Computed values

reaction Ru(dmbd)(CO)3(g) + 2 HCHO(g) → Ru(s) + 3 C2H2(g) + 5 CO(g) + 4 H2(g), dmbd: 2,3-dimethylbutadiene by ωB97M-V with measured sublimation enthalpies (remark: this method missed its lab check) → enthalpy change of the reaction at 298 K 8.35 eV
reaction MoO2(acac)2(g) + 4/3 BH3(g) → Mo(s) + 4/3 BH2OC(CH3)(CHC(CH3)(O))(g) + 10/3 CO(g) + 3 H2(g), acac: acetylacetonate by ωB97M-V with measured sublimation enthalpies (remark: this method missed its lab check) → enthalpy change of the reaction at 298 K 0.71 eV
W(CH3)6/N2O process for W, W(CH3)6(g) + 12 N2O(g) → W(s) + 6 CO2(g) + 9 H2(g) + 12 N2(g) by CCSD(T) with measured sublimation enthalpies → enthalpy change of the reaction at 298 K -37.74 eV
reaction 1/2 [Cu(iPr-amd)]2(g) + 1/2 Al(C2H5)3(g) → Cu(s) + 1/2 Al(iPr-amd)(C2H5)2(g) + 1/2 HiPr-amd(g) + 1/2 C2H4(g), HiPr-amd: N,N'-diisopropylacetamidine, iPr-amd: N,N'-diisopropylacetamidinate by ωB97M-V with measured sublimation enthalpies (remark: this method missed its lab check) → enthalpy change of the reaction at 298 K -0.97 eV
reaction Co(acac)3(g) + 2 SiH4(g) → CoSi2(s) + 9/2 C2H2(g) + 6 CO(g) + 10 H2(g), acac: acetylacetonate by ωB97M(2) with measured sublimation enthalpies and rev-vdW-DF2's formation energy of the solid (remark: the same calculation in ωB97M-V missed its lab check) → enthalpy change of the reaction at 298 K 15.12 eV
reaction 2 NiCp(NO)(g) + 2 SiHCl3(g) + H2(g) → Ni2Si(s) + SiCl4(g) + 2 CpH(g) + 2 NO(g) + 2 HCl(g) by CCSD(T) with measured sublimation enthalpies and rev-vdW-DF2's formation energy of the solid → enthalpy change of the reaction at 298 K 1.39 eV
reaction MoO2Br2(g) + 9 SiH2I2(g) → MoSi2(s) + 2 SiI3OH(g) + 4 SiHI3(g) + SiBr2(g) + 6 H2(g) by ωB97M(2) with measured sublimation enthalpies and rev-vdW-DF2's formation energy of the solid (remark: the same calculation in ωB97M-V missed its lab check) → enthalpy change of the reaction at 298 K -3.60 eV